First-principles data

HSE06 predicts that the tetragonal AgAl3As2Te2(114) surface [P-4m2] (top layer AlAsTe, then AgAl, from the bulk band edges) has an ionization potential of 5.24 eV.

HSE06 gives Mn on V's site in AlV3O9 [C2/c] (site 4e at 0 0.49 0.25) (remark: further charges may be stable) a trap level Et − Ev (1+/0) of 0.77 eV, a trap depth Ec − Et (1+/0) of 3.13 eV, a trap level Et − Ev (0/1−) of 2.38 eV and a trap depth Ec − Et (0/1−) of 1.52 eV.

DD-RSH-CAM gives selenium substituting for phosphorus in orthorhombic barium indium phosphide (Ba2In5P5) [Pnma] (multiplicity 4, Wyckoff letter c, fractional position 0.38, 0.25, 0.51) a trap level Et − Ev (1+/0) of 0.81 eV and a trap depth Ec − Et (1+/0) of 0.02 eV.

r2SCAN gives the hexagonal BaSi4O9(11-22) surface [P-6c2] (top layer O, then 2 O, SiO, O, O and Si, from the bulk band edges) an ionization potential of 7.66 eV.